{"compound": "tetragonal P42/nmc ZrO2 with Ca and Ta substituting 6.25% and 12.5% of the cations, respectively", "system": "unstressed, disorder represented by a single Zr26Ta4Ca2O64 quasirandom cell", "method": "r2SCAN+rVV10", "remark": "the cell is held, and may deform if free", "effective polar vibrational mode frequency [1/cm]": 179}